TaVSi in Pnma by r2SCAN → near-Fermi-level density of states (DOS, window half-width ≈ 0.4 eV) 0.402 states/eV per atom
La6TaO12 in No. 148, neutral H in an interstitial position, 38 atoms per supercell by HSEsol → near-Fermi-level density of states (DOS, window half-width ≈ 0.4 eV) 0.599 states/eV per atom